DFT results

## BaZnCl4 [Pbcn]
vdW-DF2 results
remark: doubtful: it includes the strain energy of another functional's geometry
ΔE$_f$: -2.1 eV atom⁻¹

## chalcopyrite AgGaS$_2$ [I-42d, tetragonal]
revTPSS results
remark: doubtful: it includes the strain energy of another functional's geometry
ΔE$_f$: -0.4 eV atom⁻¹
observed: formation enthalpy -0.7846 eV/atom (298 K, EMF)

## InTaO4 [Cmmm]
HSE06 results
ΔE$_f$: -2.4 eV atom⁻¹

## Pb2SiO4 [Pnma]
PBEsol results
ΔE$_f$: -1.9 eV atom⁻¹
observed: Pb2SiO4 (phase not stated): formation enthalpy -1363.1 kJ/mol (298 K)